Calculated properties

ordered MgTe$_{0.5}$Se$_{0.5}$ in P$\bar{4}$m2 by DFT-LDA => MgTe–MgSe mixing energy (F$\bar{4}$3m endmembers as reference) 17.80 meV atom⁻¹